Calculations on beryllium- and tin-codoped wurtzite GaN, with 16.7% and 16.7% of cation sites occupied, respectively (zero pressure, one Ga<sub>32</sub>Be<sub>8</sub>Sn<sub>8</sub>N<sub>48</sub> SQS) with r2SCAN (remark: not checked against measurements) yield a stiffened longitudinal acoustic velocity along c of 7.75 km/s.